Calculated properties

With GGA-PBEsol, we obtain for AlGaN2 (No. 156) a theoretical density of 4.743 g cm⁻³, a mean nearest-neighbor separation of 1.910 Å, a unit-cell edge length a of 3.147 Å, a cell parameter along the c axis of 15.28 Å and an avg. NN distance at the Ga site (4 neighbors) of 1.938 Å.